With EAM (force field), we obtain for a Ta11W(010) slab (Cmmm) (13.9 Å thick film) a surface energy per unit area of 1.98 J/m^2.

With WC, we obtain for ordered AlTa0.5Nb0.5O4 (P2) a mean atomic volume of 10.1 Å³ per atom.